Computed values

Calculations on B14As3P11(11-23) surface in R3m with r²SCAN+rVV10 (remark: may be polar) yield a surface energy of 2.14 J/m2.